{"formula": "MoOF4(a) → MoOF3(a) + F(a) on the Mo(110) surface with a preadsorbed silicon density of 10.7 atoms/nm²", "case": "cell cross-section 1.12 nm^2", "xc": "RPBE//rev-vdW-DF2", "activation barrier relative to the adsorbed reactant [eV]": 0.14, "E_TS relative to the gas-phase reactant [eV]": -0.09}
{"formula": "cleavage of the Zn–O bond of the Zn(OH)(H2O)2–OZn(OH)(H2O)2 cluster by HCl in aqueous solution (model of In, Ga, Zn or Sn oxide, e.g. IGZO or ITO)", "case": "pathway with the new ligand coordinating to the metal first, 3 additional explicit waters, preformed etchant complex at 1 mol/L", "xc": "ωB97M-V/SMD//B3LYP-D4", "remark": "this method missed its lab check; includes the metal's uptake of water; the metal may hold too few waters; forms with a further bridge, which can be much lower, were left out", "electronic energy of the second transition state (Zn–O bond breaking) with respect to the isolated reactants [kJ/mol]": -126.0}
{"formula": "ZnO, layered hexagonal, buckling suppressed by constraint, Cd dopant on 8.33% of cation sites", "case": "film constrained in plane to the (0001) net of the wurtzite phase, equibiaxial strain -2%, alloy modeled by one Zn44Cd4O48 SQS", "xc": "r2SCAN+rVV10", "average Bader charge of Zn [e]": 1.27, "average Bader charge of Cd [e]": 1.25, "average Bader charge of O [e]": -1.27}
{"formula": "ZnSe (zinc(II) selenide)", "case": "interstitial hydrogen (H_{i}), charge -1, atom: Se with 4 Zn at 2.42 to 2.90 Å, 4.7 Å from the defect", "xc": "PBEsol ΔSCF on r2SCAN geometries", "remark": "such values missed their lab check, which had only other elements", "Se 3d binding energy shift with respect to the pristine bulk [eV]": -0.63}
{"formula": "bilayer of GaSe-type GaInS2 (S-In-Ga-S from the bottom) on HfSe2 in AbC BaaB stacking", "case": "stacking sequence read from the bottom up, capital letters denote anions, lattice-matched by strain", "xc": "rev-vdW-DF2", "remark": "not checked against measurements", "potential step (top vacuum minus bottom vacuum) [mV]": 243.7, "wavenumber of the rigid-layer shear mode [1/cm]": 11.7, "rigid-layer breathing mode frequency [1/cm]": 27.3}
{"formula": "amorphous Ga-Zn oxide (Ga:Zn = 5:1)", "case": "O atom (neighbours Ga at 1.89 Å (which has 4 O), Ga at 1.93 Å (4 O), Ga at 1.94 Å (4 O); 2.22 Å from the defect) at an O vacancy (charge +2; the missing O was bonded to 3 Ga; nearest metals Ga at 2.2 Å, Ga at 2.3 Å, Ga at 2.4 Å, Ga at 2.9 Å and Ga at 3.3 Å), 1 eV broadening, energy scale calibrated to ZnO's measured peak", "xc": "r2SCAN with a full core hole", "remark": "not checked against measurements; a learned potential made the glass", "σ_peak (O K-edge absorption, 1st of 3 peaks) [Mb]": 1.58, "absolute height of the 2nd of 3 peaks in the oxygen K-edge absorption spectrum [Mb]": 0.84, "oxygen K-edge X-ray absorption cross section at peak 3 of 3 [Mb]": 0.40}
{"formula": "gaseous SeMe(NEt2)", "case": "name: (diethylamido)(methyl)selenium", "xc": "ωB97M-V//ωB97X-D3(BJ)", "Se 4p character of the orbital vacated on vertical ionization [%]": 90, "H 1s character of the orbital vacated on vertical ionization [%]": 4, "RMS radius of the orbital vacated by vertical ionization [Å]": 1.6}
{"formula": "selenium substituting for sulfur in a free-standing black-phosphorus-like puckered GeS monolayer", "xc": "r2SCAN+rVV10", "remark": "a lower bound, as the guest's own compounds aren't counted; not checked against measurements", "E^f[D^0] at the Ge-rich limit, with solid Se as the Se reservoir [eV]": -0.14, "E^f[D^0] at the S-rich limit, with solid Se as the Se reservoir [eV]": 0.18}
{"formula": "CHOH adsorbed on (111)-oriented rhodium after prior adsorption of 1.3 C₅H₅ groups per nm²", "case": "cell cross-section 1.57 nm^2", "xc": "optB88-vdW//rev-vdW-DF2", "remark": "the same calculation in rev-vdW-DF2 missed its lab check on clean surfaces; the clean surface's cell may differ in width", "ΔE_ads relative to the clean surface (positive = weaker adsorption) [eV]": -0.01}
{"formula": "hydrolysis of SiF3–OSi(OH)F2 (a cluster mimicking SiO2) at the Si–O bond promoted by H3PO4(aq)", "case": "1 M etchant, 3 more waters treated explicitly, associative channel", "xc": "PBE0-D3(BJ)/SMD//B3LYP-D4", "remark": "this method missed its lab check", "G_rel of the product complex (25 °C, reference: infinitely separated reactants) [kJ/mol]": 15.5}
{"formula": "initially clean TiO2-terminated tetragonal SrTiO3(001) slab with 5.0 HBr per square nanometre adsorbed", "case": "1.21 nm^2 surface supercell", "xc": "r2SCAN+rVV10", "remark": "a rebuilt layer, which a real surface needn't reach; from a provisional projection", "mean Br-Ti ICOHP for added Br bonded to 1 Ti [eV]": -3.55, "mean Br-Ti bond order (ICOBI) for added Br bonded to 1 Ti": 0.75}
{"formula": "monoclinic hafnium dioxide", "sg": "P21/c, no. 14", "case": "niobium-nitrogen pair (Nb_{Hf}–N_{i}), most stable configuration of each charge state", "xc": "r2SCAN meta-GGA", "remark": "the pair may not be bound; not checked against measurements", "(2+/3+) triple donor level above the valence band [eV]": 0.80, "pressure coefficient of the (+3/+2) charge transition level with respect to the valence band edge [meV/GPa]": -6, "rate of change with pressure of E_C − E_T for the (+3/+2) level [meV/GPa]": 11}
{"formula": "the reaction Al(CH3)2Cl* → Al(CH3)2* + Cl* on Al-terminated RuAl(100) precovered with 13.0 F per nm²", "case": "1.07 nm² cell", "xc": "harmonic transition-state theory on optB88-vdW//rev-vdW-DF2", "remark": "the same calculation in rev-vdW-DF2 missed its lab check on clean surfaces' barriers; the surface itself rearranges; the layer rearranges into a higher form than its reference, and a lower one may exist; an adsorbed state may be short-lived; may be too fast, as any rise to the separated fragments isn't counted", "lg(k_fwd/s⁻¹) at 200 °C": 7.6, "lg(k_fwd/s⁻¹) at 300 °C": 8.4, "lg(k_fwd/s⁻¹) at 400 °C": 9.0}
{"formula": "Ta4N3", "sg": "I4/mmm", "case": "Cd on N's site, vacancy-ordered rock-salt structure, the lowest of the inequivalent sites", "xc": "PBEsol on r2SCAN geometries", "remark": "not checked against measurements", "defect formation energy of dissolved Cd, chemical potentials set by bulk Cd and N2 [eV]": 10.14}
{"formula": "hexagonal TaSi2 (tantalum disilicide)", "sg": "P6222, no. 180", "case": "freestanding 2.4 nm (0001) film, 11-monolayer film, J ∥ [11-20], 300 K", "xc": "r2SCAN meta-GGA", "remark": "not checked against measurements", "ballistic conductance normalised to width [G₀/nm]": 12.5, "Sharvin conductance per unit cross section G_Sh/A [×10¹⁵ S/m²]": 0.403, "ballistic conductance per unit area normalised by its bulk value": 1.08, "conductivity relative to bulk at the same constant relaxation time": 0.790}
{"formula": "CoFe", "sg": "Pm-3m", "case": "in tension along [111], other stresses relaxed", "xc": "DFT (PBEsol)", "remark": "past the first instability in PBEsol", "deformation energy ΔE at 35% strain in tension [meV per atom]": 543.1}
{"formula": "near-interface V_As in a pseudomorphic In0.5Al0.5As/In0.5Ga0.5As(001) heterostructure", "case": "d_int = 3.7 Å in In0.5Ga0.5As (interface #1), 1NN shell: 2 Ga, 2 In", "xc": "HSE06 hybrid DFT", "remark": "one site in one model", "net spin moment of the cell at charge +3 [Bohr magnetons]": 0.00, "closest In–In distance across the vacancy at charge +3 [Å]": 4.98}
{"formula": "extra H₂O molecule, whole or dissociated into two OH groups, in amorphous In-Ga oxide (In:Ga = 3:1)", "case": "at a site beside a void where it rests at charge 0 as two hydroxyls, with O bonded to In at 2.06 Å, In at 2.16 Å, and O bonded to In at 2.17 Å, In at 2.21 Å, Fermi level at the conduction band minimum, against water vapour", "xc": "HSE06 (relaxed in HSE06)", "remark": "a learned potential made the glass; not checked against measurements, and a related check on crystals missed; without dispersion; one site in one model; includes a lasting rearrangement of the glass", "formation energy in charge state 0 [eV]": -0.84}
{"formula": "Pd_Al defect 2.4 Å below the Al(111) surface", "xc": "RPBE on rescaled rev-vdW-DF2 geometries", "remark": "the same calculation in rev-vdW-DF2 missed its lab check on pure metals", "substitutional formation energy E_form (Pd supplied by solid palladium, Al removed to solid aluminum) [eV]": -1.39, "segregation energy E_seg with respect to the same type of site at a depth of 4.7 Å (negative if this site is favoured) [eV]": 0.05}
{"formula": "Y2O3 glass", "case": "reaction Y-O + HBr → Y-Br + H-O of one molecule with one Y-O bond, after reaction at a representative 2.45 Å Y–O bond, attacked Y with 7 O neighbours, leaving O with 4 Y at 88°, 91°, 141° to the bond", "xc": "r2SCAN+rVV10", "remark": "a learned potential made the glass; other bonds change too; the molecule falls apart with no barrier; the attacked bond doesn't fully break", "distance of the departing oxygen atom from the attacked yttrium atom [Å]": 2.64, "Y–Br distance (attacked atom to the molecule's Br) [Å]": 2.95, "distance of the transferred hydrogen atom from the molecule's bromine atom [Å]": 2.87, "r(leaving O···transferred H) [Å]": 0.99}
{"formula": "a-InGaZnO4 (6.9 OH/nm²)", "case": "N atom (in C4H13N2OTi; bonded to 2 C and Ti, and to Ga of the surface) of the adsorbed product of the step O-Ti(NMe2)3* + H2O → O-Ti(NMe2)2(OH)* + HNMe2 (earlier: Ti(NMe2)4 binds at O-H and loses NMe2 as HNMe2), 0.86 nm⁻² coverage", "xc": "PBEsol ΔSCF on r2SCAN+rVV10 geometries", "remark": "its lab check passed, but had no case like this; one small patch, and a learned potential made the glass; the surface is metastable, as it has a lower form; the product may have lower forms", "N 1s BE (vs. E_vac of the adsorbate-free surface, one-point calibration to experiment) [eV]": 403.36}
{"formula": "gaseous BClBr2", "case": "name: dibromochloroborane", "xc": "G0W0@ωB97X-D3(BJ)//ωB97X-D3(BJ)", "electron binding energy of occupied level 1, numbered downward from the highest with degenerate levels taken together [eV]": 10.8, "electron binding energy of occupied level 2, numbered downward from the highest with degenerate levels taken together [eV]": 11.3, "electron binding energy of occupied level 3, numbered downward from the highest with degenerate levels taken together [eV]": 11.8, "electron binding energy of occupied level 4, numbered downward from the highest with degenerate levels taken together [eV]": 12.1, "electron binding energy of occupied level 5, numbered downward from the highest with degenerate levels taken together [eV]": 13.7, "electron binding energy of occupied level 6, numbered downward from the highest with degenerate levels taken together [eV]": 14.8}
{"formula": "Mo(PF3)6 on the Mo/Si-terminated (110) surface of tetragonal MoSi2", "xc": "rev-vdW-DF2", "remark": "this method missed its lab check on binding energies", "harmonic-oscillator adsorption free energy at 10 Pa, 200 °C [eV]": 0.82, "harmonic-oscillator adsorption free energy at 10 Pa, 300 °C [eV]": 1.10, "harmonic-oscillator adsorption free energy at 10 Pa, 400 °C [eV]": 1.37}
{"formula": "HfZrO4 (HZO)", "sg": "Pc, no. 7", "case": "aluminum-tungsten pair (Al_{Hf}–W_{Hf}), polar orthorhombic phase, Hf and Zr in alternate (001) planes, charge -1, spin 1, about C1 symmetry, nucleus: O with 1 W at 2.09 Å, 2 Zr at 2.14 to 2.29 Å and 1 Hf at 2.25 Å, 2.09 Å from the atom with the most spin", "xc": "HSE06 hybrid DFT", "¹⁷O A-tensor eigenvalue of smallest magnitude [MHz]": 0.68, "principal component of A(¹⁷O) with the second-largest magnitude [MHz]": -1.98, "oxygen-17 hyperfine interaction tensor eigenvalue farthest from zero [MHz]": 5.39, "core spin-polarisation contribution to A_iso(¹⁷O) [MHz]": 1.41}
{"formula": "α-Al2O3", "sg": "R-3c", "case": "N on O's site next to Zr on Al's site, charge -1, C1 symmetry, atom: the defect's N, with 3 Al and 1 Zr as neighbours", "xc": "r2SCAN meta-GGA", "Einstein frequency along the stiffest axis (all other atoms fixed) [1/cm]": 831, "Einstein wavenumber along the intermediate principal axis (all other atoms fixed) [1/cm]": 726, "Einstein wavenumber along the softest principal axis (all other atoms fixed) [1/cm]": 545}
{"formula": "inward H diffusion at Al-terminated θ-CuAl2(001)", "case": "H coverage 1.4 atoms/nm², from the most stable surface site to the most stable subsurface site up to 2.15 Å deep, tunneling neglected", "xc": "r2SCAN+rVV10 + harmonic transition-state theory on rescaled rev-vdW-DF2 geometries and vibrations", "remark": "not checked against measurements", "log₁₀ k (T = 200 °C, k in s⁻¹)": 3.2, "log₁₀ k (T = 300 °C, k in s⁻¹)": 4.9, "log₁₀ k (T = 400 °C, k in s⁻¹)": 6.1}
{"formula": "clean (100) surface of germanium with p(2×2) ordering of buckled dimers", "case": "Cl atom (bonded to Ge of the surface) of reacted Si2Cl6 (split into Cl5Si2 (on Ge) and Cl (on Ge)), 0.78 nm⁻² coverage", "xc": "r2SCAN on r2SCAN+rVV10 geometries", "remark": "other products may be lower", "Bader charge on Cl in the ground state [e]": -0.57, "Cl Bader charge (core-hole state, incl. hole charge) [e]": 0.06, "gain in QTAIM electron population of the adsorbate due to the core hole (exaggerates the charge transfer)": 0.27}
{"formula": "the gas-phase ion-pair formation e⁻ + Cu(nacnac)(OH2) → Cu(OH2)⁻ (as loosely held pieces) + nacnac⁺ (rearranged) + e⁻", "case": "nacnac: N,N'-dimethyl-2,4-pentanediiminato", "xc": "PBE0-D3(BJ)//ωB97X-D3(BJ)", "remark": "not checked against measurements", "0 K thermochemical threshold energy [eV]": 6.49}
{"formula": "amorphous oxide of Ga and Zn in the atomic ratio 1:1", "case": "O atom (bonded to 2 Ga and 2 Zn; 3.68 Å from the defect) at interstitial H (charge +1; as a hydroxyl; nearest metals Ga at 2.4 Å, Zn at 2.4 Å, Ga at 3.0 Å, Zn at 3.1 Å and Zn at 3.5 Å)", "xc": "HSE06 on r2SCAN geometries", "remark": "such values missed their lab check; a learned potential made the glass", "electric quadrupole coupling constant C_Q of the O-17 nucleus [MHz]": 2.52}
{"formula": "third intermediate in the aqueous cleavage of the Si-Si bond of SiHF-Si on an edge of a ten-atom cage cut from silicon and capped with H, as on a (100) face (a cluster model of silicon) by F⁻ with NH4⁺", "case": "3 further explicit waters, etchant at 1 mol/L, its parts already together, associative path; at this point: with the bond broken and a new group on the center", "xc": "ωB97M-V/SMD//B3LYP-D4", "central Si atomic charge (IAO) [e]": 1.32, "IAO-derived partial atomic charge on the Si being displaced [e]": -0.43, "Si–O Wiberg index for the newly created bond": 0.34}
{"formula": "SiH3(NiPr2) on clean Ti(0001)", "case": "coverage 0.84 per nm², reacted: split into SiC6H14N (on Ti) and 3 × H (on Ti), 3 Si-H bonds opened", "xc": "vdW-DF2", "remark": "the same calculation in r2SCAN+rVV10 missed its lab check; other products may be lower", "adsorption energy with surface reaction, referenced to the gas-phase molecule (exothermic negative) [eV]": -4.00}
{"formula": "zircon-type ZrSiO4", "case": "phosphorus-vacancy pair (P_{Si}–V_{Zr}), charge 0, spin 1/2, about C1 symmetry, nucleus: Si with 4 O at 1.63 Å, 3.46 Å from the atom with the most spin", "xc": "DD-PBE0 on HSE06 geometries", "remark": "this charge is never the stable one; the isotropic part lacks core polarization", "²⁹Si isotropic hf coupling (A_xx + A_yy + A_zz)/3 [MHz]": 1.04, "silicon-29 dipolar hyperfine coupling constant (A∥ − A_iso)/2 [MHz]": -0.39}